HSE06 on r²SCAN geometries run on InGaZnO4 (amorphous, low density, 4.75 g/cm³), O atom (neighbours Ga at 1.83 Å (which has 4 O), Zn at 1.86 Å (3 O), Ga at 1.92 Å (3 O); 2.27 Å from the defect) at an O vacancy (charge 0; the missing O was bonded to 1 In, 1 Ga and 1 Zn; nearest metals Ga at 1.5 Å, In at 1.9 Å, Zn at 2.2 Å, Ga at 3.3 Å and Ga at 3.4 Å) (remark: such values missed their lab check; a learned potential made the glass) finished: nuclear quadrupole coupling constant C_Q of ¹⁷O = 3.94 MHz, EFG tensor asymmetry = 0.73
RPBE//r²SCAN+rVV10 run on clean hexagonal La2O3(0001) surface, reaction La* + TiCl4(g) → [1 Ti in La's place, with 1 Cl adsorbed]* + LaCl3(g) at a top La atom (originally bonded to 6 O), A = 1.20 nm² per surface cell (remark: not checked against measurements) finished: reaction energy for the conversion step = -0.65 eV
HSE06 ΔSCF run on amorphous HfO2/amorphous SiO2 heterostructure, Si atom (bonded to 3 O at 1.65 to 1.74 Å and 1 Ti at 2.61 Å; bonded to the added Ti; 1.3 Å into the amorphous SiO2 from the interface) at Ti on Hf's site (charge -4; spin moment 2 μB; at the interface) in a stack (remark: atoms' shifts narrowly missed their lab check; one small model of the interface; the mean of any spin-split line; includes a wider rearrangement of the stack; atoms move off their sites; the frozen core made Si's shifts 12% too large in test molecules) finished: XPS binding-energy shift of Si 2p from the same atom's defect-free value = -2.46 eV
DD-PBE0 on HSE06 geometries run on bixbyite indium sesquioxide, In vacancy neighboring a Mg atom occupying an In lattice site, charge 0, spin 1, on the In site with 6 O at a mean 2.18 Å and the In site with 6 O at a mean 2.19 Å, about C1 symmetry finished: spin population summed over all In atoms = 0.00 electrons, spin population summed over all Mg atoms = 0.00 electrons, spin population summed over all O atoms = 2.00 electrons